First-principles data

compound & space group & case & theory & result \\
\hline
Bi$_{6}$Sb$_{2}$AsPO$_{8}$Cl$_{2}$ & P1 & - & MACE-MPA-0 (machine-learned potential) & volume per atom 20.4 Å3/atom \\
Pb$_{2}$SSe (100) surface & P4/nmm & 8.6-Å-thick slab & PBEsol & ionization energy 4.56 eV \\
PbZn$_{2}$GeO$_{4}$ & - & 2D sheet & PBE & cell length a 3.905 Å; average nearest-neighbor distance 2.063 Å; height difference Δz between the highest and lowest atoms 1.710 Å; average distance between Pb and its 4 nearest neighbours 2.388 Å; average distance between Ge and its 4 nearest neighbours 2.082 Å \\
Ag$_{3}$Sb & Pmmn & substitutional Pb impurity at the Ag site (Pb$_{Ag}$) (site 1 of 2), 8.33% Pb substitution & PBEsol & mean density of states in a window of roughly ±0.4 eV centred on E$_{F}$ 0.303 states/eV per atom \\